LaC2 (Fm-3m): calculated and measured properties

Density
- calculated, DFT-r2SCAN: 5.025 g/cm³
- expt.: 5 g/cm³ (β, cubic, X-ray)

Lattice constant a
- calculated, DFT-r2SCAN: 5.994 Å
- expt.: 6.011 Å (β, cubic KCN type, high-temperature phase)
- expt.: 6 Å (β, cubic, high-temperature phase, above 1750 C)